r²SCAN+rVV10 run on Y2SnSe5 (Amm2, orthorhombic) finished: density = 5.97 g/cm³, energy above competing phases = 147 meV/atom, cohesive energy = 4.60 eV/atom, states at Fermi level = 0.14 per eV per atom
DFT-PBE run on TiMnAs (P-62m, hexagonal) finished: volume = 14.0 Å³/atom
r²SCAN+U run on Ba2TiVO6 (I4mm, tetragonal) finished: shear modulus = 87 GPa, Young's modulus = 213 GPa
HSEsol run on KSnP (R-3m, rhombohedral) finished: energy of formation = -0.39 eV/atom
DFT-r2SCAN run on SrSiF6 (Fm-3m, cubic) finished: volume = 17.2 Å³/atom
DFT-PBEsol run on VPt2 (Cmcm, orthorhombic) finished: net moment = 0.00 μB/atom
DFT-r2SCAN run on Li6AsF3 (P-3, trigonal) finished: density = 2.44 g/cm³, energy above competing phases = 120 meV/atom, cohesive energy = 3.61 eV/atom
DFT-r2SCAN run on GdAuGe (P-6m2) finished: shear modulus = 50 GPa, Young's modulus = 128 GPa
DFT-r2SCAN run on Pa2Ru5B4 (Fmmm, orthorhombic) finished: energy of formation = -0.55 eV/atom
G0W0 from r²SCAN (with r²SCAN's spin-orbit coupling added) run on chalcopyrite LiInTe2 finished: computed excess of the least direct gap over the band gap by G0W0 with spin-orbit coupling = 0.00 eV
DFT-r2SCAN run on MgAl2S4 (I-42d, tetragonal) finished: density = 2.05 g/cm³, energy above competing phases = 365 meV/atom, cohesive energy = 3.99 eV/atom
DFT-r2SCAN run on ZnCo(SeO3)2 (C2) finished: volume = 16.3 Å³/atom
DFT-r2SCAN run on Co7Pt (P-6m2) finished: density = 11.10 g/cm³, energy above competing phases = 43 meV/atom, cohesive energy = 4.86 eV/atom, states at Fermi level = 0.76 per eV per atom
DFT-PBEsol run on NaFeH3 (Pm-3m) finished: largest atomic moment = 1.52 μB, magnetisation = 0.54 T, size of the spin polarisation at Fermi level = 78 %, lead of parallel spins over the best other order = 93 meV per magnetic atom
DFT-PBE run on MnPd3N (Pm-3m) finished: largest atomic moment = 4.36 μB, magnetisation = 0.00 T, size of the spin polarisation at Fermi level = 0.0 %, lead of parallel spins over the best other order = -5 meV per magnetic atom
DFT-r2SCAN run on KSr2PCl2 (P-3m1, trigonal) finished: net moment = 0.00 μB/atom
DFT-r2SCAN run on PuMnH8 (Fm-3m, cubic) finished: computed band gap = 0.00 eV
r²SCAN+rVV10 run on Cs3Sb2I9 (P-3m1) finished: energy of formation = -1.03 eV/atom
DFT-r2SCAN run on Hg3MnSe4 (Pmn21) finished: net moment = 0.00 μB/atom
r²SCAN+rVV10 run on KSrRuO4 (P4/nmm, tetragonal) finished: density = 4.99 g/cm³, energy above competing phases = -17 meV/atom, cohesive energy = 4.99 eV/atom
DFT-r2SCAN run on Ca3C4N2 (P1, triclinic) finished: volume = 14.3 Å³/atom
r²SCAN+U+rVV10 run on TlVHBr2 (C2, monoclinic) finished: volume = 24.6 Å³/atom
DFT-r2SCAN run on KNO (C2/m, monoclinic) finished: electronic permittivity by r2SCAN = 2.49
DFT-PBE run on LaIr2AlSi (P4/nmm, tetragonal) finished: density = 10.47 g/cm³, energy above competing phases = -34 meV/atom, cohesive energy = 6.37 eV/atom, states at Fermi level = 0.63 per eV per atom